Calculated properties

| crystal | symmetry | system | functional | remark | result |
|---|---|---|---|---|---|
| Ti$_5$Si$_3$(0001) slab with Si/Ti termination and an OH adsorbate layer | - | supercell area of 1.44 nm² | rev-vdW-DF2 | the program warned about an electronic state | work function at an adsorbate density of 0.7 nm⁻² 4.19 eV; Δq$_{Bader}$ per adsorbate (mean, negative for electron gain) at 0.7 nm⁻² -0.72 e; work function at an adsorbate density of 2.8 nm⁻² 3.69 eV |
| Mo2N | I41/amd | free-standing 0.75 nm thick (101) film, 12 atomic layers, both faces Mo-terminated and cut 0.94 Å above the next Mo/N layer | RPBE on rescaled r²SCAN geometries | this method missed its lab check on elements' work functions | Φ 3.87 eV |
| TiSi$_2$ | Fddd | substrate-free layer, 1.7 nm thick, parallel to the (001) plane, a < b < c setting, 8 atomic planes, ordered O adatoms on the top face, coverage 5.1 nm⁻² | RPBE on rescaled r²SCAN geometries | this method missed its lab check on elements' work functions | WF (avg. of top and bottom faces) 3.67 eV |
| one Cr atom on suspended graphene with a tetravacancy of one C and its three nearest neighbours, mono-H-terminated at all 6 rim atoms | - | adsorbed state, 74-atom supercell of the sheet | r²SCAN+rVV10 | - | adatom-side work function 4.06 eV |
| Mo | Im$\bar{3}$m | substrate-free layer, 0.73 nm thick, parallel to the (111) plane, slab of 8 atomic layers, ordered N adlayer (5.8 atoms/nm²) on the top surface | r2SCAN | this method missed its lab check on elements' work functions | WF (avg. of top and bottom faces) 4.01 eV |
| pseudomorphic Ag on Pt(100) | - | 1 monolayer | r²SCAN+rVV10 | - | surface work function 4.47 eV; shortest interfacial bond length to substrate Pt 2.84 Å; net Bader charge per atom of the first layer 0.12 e; absolute Hirshfeld spin moment per atom of the top layer 0.00 μ_B; surface d-band center vs. E$_F$, top layer -4.02 eV |
| PtAl | P2$_1$3 | isolated [110] wire in vacuum, 0.8 nm in diameter,, modeled as a periodic Al$_{12}$Pt$_{12}$ cell of 24 atoms | PBEsol on rescaled r²SCAN geometries | this method missed its lab check on elements' work functions | Φ 4.72 eV |
| CH$_3$O adlayer on the Si-terminated NiSi$_2$(111) surface | - | supercell area of 1.15 nm² | rev-vdW-DF2 | - | work function at an adsorbate density of 0.9 nm⁻² 4.56 eV; Δq$_{Bader}$ per adsorbate (mean, negative for electron gain) at 0.9 nm⁻² -0.80 e; work function at an adsorbate density of 2.6 nm⁻² 4.31 eV; Δq$_{Bader}$ per adsorbate (mean, negative for electron gain) at 2.6 nm⁻² -0.80 e; work function at an adsorbate density of 4.3 nm⁻² 4.16 eV; Δq$_{Bader}$ per adsorbate (mean, negative for electron gain) at 4.3 nm⁻² -0.80 e |